Calculated properties

orthorhombic Fe-Pt-Pd-Ni compound Fe3Pt2PdNi6 (Pmm2, orthorhombic), at a pressure of 10 GPa | HSE | density of states within about 0.4 eV of the Fermi level 0.247 states/eV per atom | spin polarisation near the Fermi level -21.72 % | largest spin moment on one atom 3.609 μB